First-principles data

Ba6Mg7F26 (Immm)
functional: DFT-r2SCAN
specific heat at constant volume at 298 K: 0.561 J/(g K)

BiMg2VO6 (Pnma)
functional: DFT-r2SCAN
remark: without LO-TO splitting
top zone-centre optical mode: 977 cm^-1

CoGeO3 (C2/c), 600 K
functional: r2SCAN+U
phonon thermal conductivity in the a direction inside one 100 nm grain: 3.0 W/m·K
lattice thermal conductivity κ_L of an individual 100 nm crystallite along the b axis: 2.7 W/m·K
intragranular κ_lat along the c axis (grain size 100 nm): 4.2 W/m·K

AlBaH5 (Pna21)
functional: DFT-r2SCAN
remark: signs depend on the cell's orientation
piezoelectric coefficient d15: -9.8 pC/N
piezoelectric coefficient d24: -1.6 pC/N
piezoelectric coefficient d31: 4.8 pC/N
piezoelectric coefficient d32: 8.8 pC/N
piezoelectric coefficient d33: -17.4 pC/N